Within r2SCAN, monoclinic Fe-Pd compound Fe3Pd4 (space group C2/m) is found to have a n(Fe 3d) per atom summed over filled states of 6.5, a mean energy of the filled iron 3d states measured from the Fermi level of -3.29 eV, a n(Pd 4d) per atom summed over filled states of 9.3 and a mean energy of the filled palladium 4d states measured from the Fermi level of -3.17 eV.